{"compound": "MnRu", "space_group": "Pnma", "method": "r2SCAN", "formation energy [eV per atom]": -0.07}
{"compound": "Ca6Co9Ni4Sb", "space_group": "I4/mcm, No. 140", "method": "r2SCAN", "formation energy [eV per atom]": -0.15}
{"compound": "N4Ta2UZr", "space_group": "P-3m1, No. 164", "method": "r2SCAN", "formation energy [eV per atom]": -1.47}
{"compound": "F6K2Si", "space_group": "P-3m1, No. 164", "method": "HSE06", "formation energy [eV per atom]": -3.28, "measured": "F6K2Si (Fm-3m): formation enthalpy = -2956 kJ/mol (298 K)"}
{"compound": "CuPr2Sb4", "space_group": "P-4m2, No. 115", "method": "PBEsol", "formation energy [eV per atom]": -0.77}
{"compound": "P4O7", "space_group": "Cc", "method": "r2SCAN+D4", "formation energy [eV per atom]": -1.79}
{"compound": "Cl7V2W", "space_group": "C2/m, No. 12", "method": "r2SCAN+U+rVV10", "formation energy [eV per atom]": -1.32}
{"compound": "HNaS2V2", "space_group": "P4/mmm, No. 123", "method": "r2SCAN+rVV10", "formation energy [eV per atom]": -1.00}